CsSbPo2 [P2_1/c], antimony-site tin (SnSb); HSE; transition level (-1/+1) above Ev: 0.42 eV; transition level (-1/+1) below Ec: 0.32 eV
FeCo3Ga4 [P4/mmm], (110) surface, ending in FeCo3Ga4 over FeCo3Ga4; r²SCAN; outward displacement of the outermost Fe atoms relative to the slab centre: -0.09 angstrom; outward displacement of the outermost Co atoms relative to the slab centre: 0.01 angstrom; outward displacement of the outermost Ga atoms relative to the slab centre: 0.13 angstrom
TeO2 [P-1], (-111) surface, top layer O, then O and TeO2; r²SCAN+rVV10; surface energy γ: 0.45 J m-2
Fe5Al8 [I-43m], (100) surface, ending in half a plane of Fe over 2 Al; r²SCAN; surface energy γ: 1.70 J m-2
AlCr2TiC2 [P6_3/mmc]; r²SCAN; volume: 11.1 Å^3/atom
Pb2HgO2I2 [C2/m]; r²SCAN+rVV10; calculated energy gap: 2.07 eV
La3BO3N2 [Pnma], small hole polaron; r²SCAN; polaron binding energy: 0.38 eV; energy level above the valence band maximum: 1.18 eV; structural distortion energy ΔE_dist: 0.80 eV
BiNb5 [Cmmm], (110) surface, top layer Bi, then Nb; r²SCAN; work function Φ: 4.25 eV